When the (100) surface of Al6PAs5 (C2) (17.9 Å film) is calculated with MACE-MPA-0 (machine-learned potential), the surface energy is 0.6 J/m2.
We ran r2SCAN meta-GGA on the (101) surface of Sc5AuAl4 (P4/mmm) (9.9 Å film) and found that its surface energy is 1.6 J/m2.
We ran HSE06 hybrid DFT on the (110) surface plane of NiAlS₂ (#122) (7.3-Å-thick slab) (remark: doubtful: it includes the strain energy of another functional's geometry) and found that its surface energy is 0.3 J/m2.
When the (100) surface of YZrAs (I4/mmm) (4.0 Å film) is calculated with HSE06 hybrid DFT (remark: doubtful: it includes the strain energy of another functional's geometry), the surface energy is 1.5 J/m2.
We ran r2SCAN meta-GGA on the (100) surface plane of Mn₂CoAl₂B₂ (#65) (7.1-Å-thick slab) and found that its surface energy is 2.7 J/m2.
We ran PET-OMat-S (machine-learned potential) on the (110) surface plane of La₂InGa (#225) (10.8-Å-thick slab) and found that its surface energy is 0.7 J/m2.
When the (100) surface plane of SmMnSi (#129) (5.9-Å-thick slab) is calculated with DFT (PBEsol), the surface energy is 1.5 J/m2.
We ran TM on the (101̄1) surface plane of Pt₃Ag₂ (#166) (9.6-Å-thick slab) (remark: doubtful: it includes the strain energy of another functional's geometry) and found that its surface energy is 2.0 J/m2.